Crystal & System & Functional & Remark & Result \\
\hline
antipolar orthorhombic (Pbca) Hf0.5Zr0.5O2 doped with 6.25 cat.% Lu, charge-compensated by oxygen vacancies on 1.56% of the O sites & relaxed lattice parameters and positions (zero stress), one Hf15Zr15Lu2O63 SQS, no configurational averaging & HSE06 on r²SCAN+rVV10 geometries & not checked against measurements & calculated Eg (counting any defect levels) 5.04 eV \\
clean Si(001)-(2×1) surface & reaction H2O(g) → OH* + H* (dissociative adsorption) at neighbouring atoms of two dimers in one row (bare Ge and bare Ge), 2.36 nm² slab cell & transition-state theory on HSE06-D3(BJ)//r²SCAN+rVV10 & r2SCAN+rVV10 missed its lab check on barriers; a state with two lone dangling bonds may have a lower, spin-polarized form & log10 r (r in s⁻¹ per free site), from the gas phase at 1 Torr and 400 °C -0.1; log10 r (r in s⁻¹ per free site), from the gas phase at 1 Torr and 600 °C 0.4; log10 r (r in s⁻¹ per free site), from the gas phase at 1 Torr and 800 °C 0.8; log10 r (r in s⁻¹ per free site), from the gas phase at 1 Torr and 1000 °C 1.1 \\
the gas-phase ligand exchange BCl3 + SiH3N(CH3)2 → BCl2N(CH3)2 + SiH3Cl & - & transition-state theory with Eckart tunneling on PBE0-D3(BJ)//ωB97X-D3(BJ) & not checked against measurements; overstated, as the saddle lies below the reactants & decadic logarithm of the reaction rate constant in cm³ per molecule per second at 100 °C in the high-pressure limit -12.2; decadic logarithm of the reaction rate constant in cm³ per molecule per second at 200 °C in the high-pressure limit -12.9; decadic logarithm of the reaction rate constant in cm³ per molecule per second at 300 °C in the high-pressure limit -13.3; decadic logarithm of the reaction rate constant in cm³ per molecule per second at 400 °C in the high-pressure limit -13.6 \\
amorphous InGaZnO4 & O atom (neighbours Ga at 1.94 Å (which has 5 O), In at 2.28 Å (6 O), In at 2.33 Å (5 O), Zn at 2.34 Å (5 O), In at 2.43 Å (6 O)), defect-free, quenched sample 6, 1 eV broadening, energy scale calibrated to ZnO's measured peak & r²SCAN with a full core hole & such values missed their lab check; a learned potential made the glass & rising-edge energy at 0.25 Mb in the O K-edge absorption spectrum 531.89 eV; absorption-weighted mean photon energy ⟨E⟩ at the O K edge from 528 to 548 eV 537.96 eV; energy position of peak 1 of 3 in the O K-edge X-ray absorption near-edge structure 533.4 eV; O K-edge photoabsorption peak location (no. 2 of 3) 534.9 eV; O K-edge absorption peak energy (3rd of 3 peaks) 537.4 eV \\
Ru(OH) adsorbed on the Ru(0001) surface & - & rev-vdW-DF2 & - & q_ads (Bader) -0.07 e; adsorbate-induced work function change, one adsorbate per 1.02 nm² -0.06 eV; highest harmonic wavenumber of the adsorbate 3646 cm⁻¹ \\
SiH2(OH)-SiH2SiH3 + HO2⁻ reaction in water (Si–Si bond oxidation, silicon cluster model) & explicit solvation by 3 extra waters, 1 molar etchant, oxidation in more than one elementary step & ωB97M-V/SMD//B3LYP-D4 & this method missed its lab check & G_rel of the reactant complex (RC) at 25 °C, with the infinitely separated reactants set to zero -7.3 kJ/mol; G_rel of the 1st TS (forming Si–O bond, 25 °C, zero at separated reactants) 16.5 kJ/mol; Gibbs free energy of the intermediate (adduct) relative to the separated reactants at 25 °C -5.8 kJ/mol; TS2 free energy relative to the sum of the isolated reactants (Si-O forms as Si-Si and O-O break with H transfer, T = 25 °C) 14.0 kJ/mol; Gibbs free energy of the product complex relative to the separated reactants at 25 °C -536.3 kJ/mol \\
magnesium oxide & C_Mg center & DD-RSH-CAM & - & emission bandwidth at 300 K for hole capture by a center of charge +1 1.17 eV \\
F⁻-assisted hydrolysis of the Si–Si bond in the silicon cluster model Si(OH)3-SiH3 in aqueous solution & associative alternative to the lowest reaction path identified, at 1 M etchant with 3 more explicit waters & LC-ωPBE-D3(BJ)/SMD//B3LYP-D4 & this method missed its lab check & Gibbs energy of activation at 25 °C taken as the largest increase from the reactants or any preceding minimum 90.7 kJ/mol \\